Simulation summary

According to r²SCAN + T-matrix and Boltzmann transport, Ba on a lattice site (Ba_C) in cubic diamond (C) (1 × 10^20 defects per cm^3, each with charge +2 and 2 unpaired electrons, no phonon scattering by free carriers) (remark: this method missed its lab check on dopants that give free carriers; leaves out scattering by the defect's spin or reorientation) has a lattice thermal conductivity at 300 K (free paths limited by boundaries to 20 nm) of 58.6 W/(m K), a lattice thermal conductivity at 300 K (free paths limited by boundaries to 100 nm) of 148 W/(m K) and a lattice thermal conductivity at 300 K (free paths limited by boundaries to 1000 nm) of 263 W/(m K). At the rev-vdW-DF2 level, an ordered monolayer of the sulfonic acid C4H10O3S (R-SO3H → RSO3* + ½ H2, R = butyl) on unmodified copper (100) (areal density 3.94 nm⁻², 1-molecule supercell) (remark: not checked against measurements) shows a reaction energy per molecule (from the uncoated surface and the gas, negative if favourable) of -1.60 eV, a reaction energy per area (from the uncoated surface and the gas, negative if favourable) of -6.3 eV/nm² and a work function of the uncoated surface of 4.81 eV.